| Crystal | System | Theory | Remark | Energy of the final state relative to the neutral passivated site alone and NH3 in the gas [eV] |
|---|---|---|---|---|
| Si dangling bond (backed by one Ge, one O and one Si) near the interface of HfO2/SiO2 on Si0.75Ge0.25(001) strained to Si | 0.6 Å into the Si0.75Ge0.25 from interface 1, the upper (001) face of Si0.75Ge0.25 against SiO2, total charge 0, reaction: Si-H + NH3 → Si-NH2 + H2 | HISS | one path at one site in one model; an end point may not be fully relaxed; the path dips below its end; the products have a lower arrangement; not checked against measurements | 1.01 |